Computed values

With HSE06, we obtain for the (100) facet of SrZn₂Ge₂ in P4/nmm (6.5-Å-thick slab) (remark: doubtful) a density of states within about 0.2 eV of the Fermi energy of 0.359 states/eV per atom.
With HISS, we obtain for Ba₅Zn₄Ga in P4/mmm a density of states within about 0.2 eV of the Fermi energy of 0.581 states/eV per atom.
With LDA, we obtain for the (10-10) facet of Bi₂AsTe in R-3m (3.9-Å-thick slab) (remark: doubtful) a density of states within about 0.2 eV of the Fermi energy of 0.519 states/eV per atom.
With GAM, we obtain for the (110) facet of MgTiAuAg in F-43m (4.6-Å-thick slab) a density of states within about 0.2 eV of the Fermi energy of 1.078 states/eV per atom.